Simulation summary

With HSE06 on r²SCAN+rVV10 geometries, we obtain for 2H-WSe$_2$:Os (P63/mmc, [Os] = 6.7×10²⁰ cm⁻³, 4.17% of W sites) (no SOC, bulk layered, periodic neutral dopants at the undoped r2SCAN+rVV10 lattice constants, mm2 site) (remark: not checked against measurements) a calculated center of gravity of the in-gap impurity band relative to the valence-band maximum of 0.48 eV, a calculated lowest energy of the dopant-induced band in the gap, referenced to the top of the valence band of 0.37 eV, a calculated E$_{top}$ − E$_{VBM}$ for the impurity band in the gap of 0.55 eV, an occupancy of the in-gap impurity band of 100 %, a percentage osmium character of the dopant-induced band in the gap of 18 % and a weight of the in-gap impurity band on the neighbors of Os of 11 %.
Calculations on 4H-SiC (P63mc) with Pb on 1.56% of the C sites (7.6×10²⁰ cm⁻³) (periodic array of neutral dopants, site beside 4 Si (hexagonal), at the undoped r2SCAN lattice, site symmetry 3m, no spin-orbit coupling) with TASK on r²SCAN geometries (remark: not checked against measurements; another form is close in energy, and other methods may prefer it) yield a calculated center of gravity of the in-gap impurity band relative to the valence-band maximum of 1.03 eV, a calculated lowest energy of the dopant-induced band in the gap, referenced to the top of the valence band of 0.81 eV, a calculated E$_{top}$ − E$_{VBM}$ for the impurity band in the gap of 1.36 eV, an occupancy of the in-gap impurity band of 100 %, a percentage lead character of the dopant-induced band in the gap of 32 % and a weight of the in-gap impurity band on the neighbors of Pb of 20 %.
With HSE06 on r²SCAN geometries, we obtain for In$_2$O$_3$ (Ia-3) at a substitutional B doping level of 1.9×10²¹/cm³ (6.25% of In positions) (periodic neutral impurity centers of point group 1, first coordination shell of 6 O, pristine r2SCAN lattice vectors, non-SOC calculation) (remark: not checked against measurements; another form is close in energy, and other methods may prefer it) a calculated center of gravity of the in-gap impurity band relative to the valence-band maximum of 0.16 eV, a calculated lowest energy of the dopant-induced band in the gap, referenced to the top of the valence band of 0.08 eV, a calculated E$_{top}$ − E$_{VBM}$ for the impurity band in the gap of 0.24 eV, an occupancy of the in-gap impurity band of 100 %, a percentage boron character of the dopant-induced band in the gap of 0.0 % and a weight of the in-gap impurity band on the neighbors of B of 60 %.
Calculations on In-site-doped In$_2$O$_3$ (Ia-3) with [Bi]/([Bi] + [In]) = 1.56% (4.8×10²⁰ cm⁻³) (periodic neutral impurity centers of point group -3, first coordination shell of 6 O, pristine r2SCAN lattice vectors, non-SOC calculation) with LAK on r²SCAN geometries (remark: not checked against measurements; another form is close in energy, and other methods may prefer it) yield a calculated center of gravity of the in-gap impurity band relative to the valence-band maximum of 1.01 eV, a calculated lowest energy of the dopant-induced band in the gap, referenced to the top of the valence band of 0.91 eV, a calculated E$_{top}$ − E$_{VBM}$ for the impurity band in the gap of 1.03 eV, an occupancy of the in-gap impurity band of 100 %, a percentage bismuth character of the dopant-induced band in the gap of 24 % and a weight of the in-gap impurity band on the neighbors of Bi of 59 %.
Calculations on O-substituted 4H-SiC (P63mc, 6.25% of Si atoms replaced, dopant density 3.0×10²¹ cm⁻³) (r2SCAN cell dimensions of the dopant-free crystal, periodic neutral dopants, k site 4-fold coordinated by C, local point group m, spin-orbit effects excluded) with LAK on r²SCAN geometries (remark: not checked against measurements; the structure may be peculiar to so small a cell; another form is close in energy, and other methods may prefer it; the valence band edge is ill-defined) yield a calculated center of gravity of the in-gap impurity band relative to the valence-band maximum of 0.22 eV, a calculated lowest energy of the dopant-induced band in the gap, referenced to the top of the valence band of -0.03 eV, a calculated E$_{top}$ − E$_{VBM}$ for the impurity band in the gap of 0.54 eV, an occupancy of the in-gap impurity band of 100 %, a percentage oxygen character of the dopant-induced band in the gap of 35 % and a weight of the in-gap impurity band on the neighbors of O of 25 %.
Calculations on SiGe (F-43m) with Se on 3.12% of the Ge sites (7.3×10²⁰ cm⁻³) (ordered alloy, periodic array of neutral dopants, at the undoped r2SCAN lattice, no spin-orbit coupling) with TASK on r²SCAN geometries (remark: not checked against measurements; its carriers are neither clearly free nor bound) yield a calculated center of gravity of the in-gap impurity band relative to the valence-band maximum of 1.01 eV, a calculated lowest energy of the dopant-induced band in the gap, referenced to the top of the valence band of 0.53 eV, a calculated E$_{top}$ − E$_{VBM}$ for the impurity band in the gap of 1.20 eV, an occupancy of the in-gap impurity band of 95 %, a percentage selenium character of the dopant-induced band in the gap of 14 % and a weight of the in-gap impurity band on the neighbors of Se of 38 %.
Calculations on Si (Fd-3m) with O on 1.56% of the Si sites (7.7×10²⁰ cm⁻³) (periodic array of neutral dopants, at the undoped r2SCAN lattice, site symmetry mm2, no spin-orbit coupling) with LAK on r²SCAN geometries (remark: not checked against measurements) yield a calculated center of gravity of the in-gap impurity band relative to the valence-band maximum of 0.82 eV, a calculated lowest energy of the dopant-induced band in the gap, referenced to the top of the valence band of 0.65 eV, a calculated E$_{top}$ − E$_{VBM}$ for the impurity band in the gap of 1.02 eV, an occupancy of the in-gap impurity band of 0.0 %, a percentage oxygen character of the dopant-induced band in the gap of 3 % and a weight of the in-gap impurity band on the neighbors of O of 50 %.
Calculations on the 4H polytype of SiC (P6₃mc) in which bismuth occupies 1.56% of the carbon sites (7.6×10²⁰ dopants per cm³) (ordered neutral h-site dopants, 4 Si neighbors, undoped-host lattice (r2SCAN), site sym. 3m, w/o SOC) with HSE06 on r²SCAN geometries (remark: not checked against measurements; another form is close in energy, and other methods may prefer it; the valence band edge is ill-defined) yield a calculated center of gravity of the in-gap impurity band relative to the valence-band maximum of 0.33 eV, a calculated lowest energy of the dopant-induced band in the gap, referenced to the top of the valence band of 0.11 eV, a calculated E$_{top}$ − E$_{VBM}$ for the impurity band in the gap of 0.55 eV, an occupancy of the in-gap impurity band of 100 %, a percentage bismuth character of the dopant-induced band in the gap of 27 % and a weight of the in-gap impurity band on the neighbors of Bi of 13 %.